Simulation summary

The reaction Ru(dmpd)2 → C14H21Ru* + H* (by C-H scission; Ru(dmpd)2 = bis(2,4-dimethylpentadienyl)ruthenium) at a full inhibitor layer of butanethiol (bound by BuSH → C4H9S* + ½ H2; 6.1 per nm²), less one molecule per cell, on bare (111) face of copper (cell footprint 1.48 nm², gas pressure set to 10 Pa) was studied in transition-state theory on optB88-vdW//r²SCAN+rVV10 (remark: not checked against measurements; a higher saddle may lie on the way; a surface atom is drawn up, over an unknown barrier; an unconfirmed saddle; with estimated vibrations), where its Arrhenius activation energy Ea with the adsorbed state as initial state, T = 250 °C equals 3.36 eV, its decadic logarithm of the rate coefficient in s⁻¹ for reaction out of the adsorbed state at 250 °C equals -18.0 and its base-10 logarithm of the reactive sticking coefficient, 250 °C equals -30.1.
The reaction Hf(NEtMe)4 → C12H31HfN4* + H* (by C-H scission; Hf(NEtMe)4 = tetrakis(ethylmethylamido)hafnium) at a full inhibitor layer of butanethiol (bound by BuSH → C4H9S* + ½ H2; 6.1 per nm²) on bare W(110) (1.48 nm² cell, gas at 10 Pa) was studied in transition-state theory on r²SCAN+rVV10 (remark: not checked against measurements; from a constrained structure, not a true saddle; with estimated vibrations), where its Arrhenius activation energy Ea with the adsorbed state as initial state, T = 250 °C equals 6.01 eV, its log10 of the forward prefactor in s⁻¹ at 250 °C, with the adsorbed state as the initial state equals 9.4, its decadic logarithm of the rate coefficient in s⁻¹ for reaction out of the adsorbed state at 250 °C equals -48.5 and its base-10 logarithm of the reactive sticking coefficient, 250 °C equals -64.3.